When orthorhombic VNbN2 [Pmm2] is calculated with DFT (PBE), the density of states within about 0.2 eV of the Fermi level is 0.133 states/eV per atom. When Hg2BiBr [R-3m] is calculated with DFT (r2SCAN), the density of states within about 0.2 eV of the Fermi level is 0.412 states/eV per atom and the mean Fermi velocity is 6.333 10⁵ m/s. We ran DFT (r2SCAN) on Cu2SnMoSe6 [R3] and found that its density of states within about 0.2 eV of the Fermi level is 0.400 states/eV per atom. When rhombohedral double perovskite Ba2LaIrO6 (+2.4% biaxial strain in the (0001) plane) is calculated with DFT (PBE), the density of states within about 0.2 eV of the Fermi level is 0.361 states/eV per atom, the spin polarisation near the Fermi level is -96.50 %, the largest spin moment on one atom is 0.872 μB, the energy relative to the unstrained cell is 9.129 meV/atom and the mean in-plane stress, positive in tension is 3.934 GPa. When cubic perovskite SrNbO3 (+1.5% biaxial strain in the (110) plane, other dimensions held) is calculated with DFT (PBE), the density of states within about 0.2 eV of the Fermi level is 0.260 states/eV per atom, the energy relative to the unstrained cell is 6.757 meV/atom and the mean in-plane stress, positive in tension is 5.518 GPa. We ran DFT (PBEsol) on tetragonal Mg2PdZn [P4/mmm] (-3% uniaxial strain along [110], other dimensions held) and found that its density of states within about 0.2 eV of the Fermi level is 0.301 states/eV per atom and its uniaxial stress, positive in tension is -5.267 GPa. When trigonal V3Ta3C4 [P-3m1] (at 5 GPa) is calculated with DFT (PBE), the density of states within about 0.2 eV of the Fermi level is 0.553 states/eV per atom, the spin polarisation near the Fermi level is 4.24 % and the largest spin moment on one atom is 0.733 μB. When monoclinic HfTaGe2Si2 [C2] is calculated with rSCAN, the density of states within about 0.2 eV of the Fermi level is 0.271 states/eV per atom. When rhombohedral CuAl4 [R-3m] is calculated with BLYP, the density of states within about 0.2 eV of the Fermi level is 0.396 states/eV per atom. When orthorhombic Ga2SbP2As [Imm2] (on the lattice of Ga2AlP2As) is calculated with DFT (PBEsol), the density of states within about 0.2 eV of the Fermi level is 0.408 states/eV per atom. We ran DFT (PBE) on orthorhombic AgInSn [Amm2] (remark: doubtful) and found that its density of states within about 0.2 eV of the Fermi level is 0.354 states/eV per atom. When orthorhombic Co2PtPd [Pmmm] (+1.5% biaxial strain in the (001) plane, other dimensions held) is calculated with DFT (PBEsol), the density of states within about 0.2 eV of the Fermi level is 1.204 states/eV per atom, the mean Fermi velocity is 3.019 10⁵ m/s, the spin polarisation near the Fermi level is -69.24 %, the largest spin moment on one atom is 1.879 μB and the mean in-plane stress, positive in tension is 7.461 GPa.